DFT results

With DD-PBE0 on HSE06 geometries, we obtain for the Y_{Hf}-Nb_{Hf} complex in m-HfO2 (charge +1, spin 1/2, about C1 symmetry, nucleus: Nb with 7 O at 1.88 to 2.24 Å, part of the defect, 3.71 Å from the atom with the most spin) (remark: transition-metal guests' couplings missed their lab check) an isotropic HFCC of niobium-93 of -1.59 MHz and an axial part (A∥ − A_iso)/2 of the niobium-93 hyperfine tensor of 0.35 MHz.
With r2SCAN on HSE06 geometries, we obtain for Nb_{Si} in β-Si3N4 (P6_3/m, No. 176) (charge 0, spin 1/2, about Cs symmetry, nucleus: Nb with 5 N at 1.94 to 2.76 Å, part of the defect and with the most spin) (remark: transition-metal guests' couplings missed their lab check; much of the isotropic part may be the PAW potential's error; the PAW potential put a test molecule's isotropic part far off; the orbital term is left out, and may be large; in a test radical the isotropic part was over 25% off the all-electron value) an isotropic HFCC of niobium-93 of -210 MHz.